First-principles data

At the B3LYP level, cubic TlI shows a calculated bandgap energy of 2.96 eV. In the lab, TlI (Cmcm) shows a band gap of 2.79 eV.

At the rigid-ion Morse (force field) level, SnGe$_2$SiO$_8$ [No. 156] shows a frequency of the lowest Γ-point optical mode (negative values denote imaginary frequencies) of -54.73 cm⁻¹.

At the PET-OMAD-S (machine-learned potential) level, In$_4$GaAlAs$_6$ [No. 156] ((0001)-plane biaxial strain: +0.8%) shows an elastic strain energy of 1.236 meV/atom and an average in-plane stress (σ$_{xx}$ + σ$_{yy}$)/2 (tensile > 0) of 0.913 GPa.

At the LDA level, VBC [No. 187] ((11$\bar{2}$0)-plane biaxial strain: +1.2%) shows a lattice strain Δd/d$_0$ of the (11$\bar{2}$0) planes of -0.976 %.